First-principles data

[r2SCAN meta-GGA] ZrNbC2 in R-3m: electron–phonon coupling constant λ = 0.64, partial λ of the lowest three phonon branches relative to λ_tot = 41 %, superconducting critical temperature Tc = 6.6 K, superconducting critical temperature Tc (anisotropic calculation) = 6.9 K, McMillan Tc = 7.7 K, Tc (Allen-Dynes) = 7.9 K
[DFT (PBEsol)] YRh4Ge2 in Pnma, #62: electron–phonon coupling constant λ = 0.27, partial λ of the lowest three phonon branches relative to λ_tot = 13 %, superconducting critical temperature Tc = 0.00 K, superconducting critical temperature Tc (anisotropic calculation) = 0.00 K, electronic specific heat coefficient γ including electron-phonon enhancement = 8.2 mJ/(K² mol of formula units), total DOS at the Fermi level (both spins) = 0.39 per eV per atom
[PBEsol + spin-orbit coupling] Mg3RhAu2In3 in P-62m, #189: electron–phonon coupling constant λ = 0.38, partial λ of the lowest three phonon branches relative to λ_tot = 40 %, superconducting critical temperature Tc = 0.00 K, superconducting critical temperature Tc (anisotropic calculation) = 0.14 K, electronic specific heat coefficient γ including electron-phonon enhancement = 10 mJ/(K² mol of formula units), total DOS at the Fermi level (both spins) = 0.35 per eV per atom
[r2SCAN meta-GGA] half-Heusler CaAuBi: electron–phonon coupling constant λ = 0.09, partial λ of the lowest three phonon branches relative to λ_tot = 31 %, superconducting critical temperature Tc = 0.00 K, superconducting critical temperature Tc (anisotropic calculation) = 0.00 K, electronic specific heat coefficient γ including electron-phonon enhancement = 0.77 mJ/(K² mol of formula units), total DOS at the Fermi level (both spins) = 0.10 per eV per atom
[PBEsol + spin-orbit coupling] B2 ZrOs: electron–phonon coupling constant λ = 0.13, partial λ of the lowest three phonon branches relative to λ_tot = 44 %, superconducting critical temperature Tc = 0.00 K, superconducting critical temperature Tc (anisotropic calculation) = 0.00 K, electronic specific heat coefficient γ including electron-phonon enhancement = 1.1 mJ/(K² mol of formula units), total DOS at the Fermi level (both spins) = 0.21 per eV per atom [lab value: superconducting temperature = 1.5 K]
[r2SCAN meta-GGA] Mg4Rh7As6 in Im-3m: electron–phonon coupling constant λ = 0.33, partial λ of the lowest three phonon branches relative to λ_tot = 8 %, superconducting critical temperature Tc = 0.00 K, superconducting critical temperature Tc (anisotropic calculation) = 0.00 K, electronic specific heat coefficient γ including electron-phonon enhancement = 18 mJ/(K² mol of formula units), total DOS at the Fermi level (both spins) = 0.33 per eV per atom
[r2SCAN meta-GGA] BaPd in Cmcm, #63: electron–phonon coupling constant λ = 0.09, partial λ of the lowest three phonon branches relative to λ_tot = 42 %, superconducting critical temperature Tc = 0.00 K, superconducting critical temperature Tc (anisotropic calculation) = 0.00 K, electronic specific heat coefficient γ including electron-phonon enhancement = 0.73 mJ/(K² mol of formula units), total DOS at the Fermi level (both spins) = 0.14 per eV per atom
[r2SCAN meta-GGA] Mg3Pt2Au in P4/mmm, #123: electron–phonon coupling constant λ = 0.22, partial λ of the lowest three phonon branches relative to λ_tot = 52 %, superconducting critical temperature Tc = 0.00 K, superconducting critical temperature Tc (anisotropic calculation) = 0.00 K, electronic specific heat coefficient γ including electron-phonon enhancement = 4.1 mJ/(K² mol of formula units), total DOS at the Fermi level (both spins) = 0.24 per eV per atom
[r2SCAN meta-GGA] Hf2NbC3 in P-3m1, #164: electron–phonon coupling constant λ = 0.54, partial λ of the lowest three phonon branches relative to λ_tot = 24 %, superconducting critical temperature Tc = 3.1 K, superconducting critical temperature Tc (anisotropic calculation) = 3.2 K, McMillan Tc = 3.8 K, Tc (Allen-Dynes) = 3.8 K
[r2SCAN meta-GGA] Ti4AlCN2 in P6_3/mmc, #194: electron–phonon coupling constant λ = 0.45, partial λ of the lowest three phonon branches relative to λ_tot = 5 %, superconducting critical temperature Tc = 1.6 K, superconducting critical temperature Tc (anisotropic calculation) = 1.7 K, McMillan Tc = 1.9 K, Tc (Allen-Dynes) = 1.9 K
[r2SCAN meta-GGA] TaW3 in P2/m: electron–phonon coupling constant λ = 0.17, partial λ of the lowest three phonon branches relative to λ_tot = 31 %, superconducting critical temperature Tc = 0.00 K, superconducting critical temperature Tc (anisotropic calculation) = 0.00 K, electronic specific heat coefficient γ including electron-phonon enhancement = 3.6 mJ/(K² mol of formula units), total DOS at the Fermi level (both spins) = 0.33 per eV per atom
[r2SCAN meta-GGA] ScRh3B in Pm-3m, #221: electron–phonon coupling constant λ = 0.32, partial λ of the lowest three phonon branches relative to λ_tot = 40 %, superconducting critical temperature Tc = 0.00 K, superconducting critical temperature Tc (anisotropic calculation) = 0.00 K, electronic specific heat coefficient γ including electron-phonon enhancement = 11 mJ/(K² mol of formula units), total DOS at the Fermi level (both spins) = 0.68 per eV per atom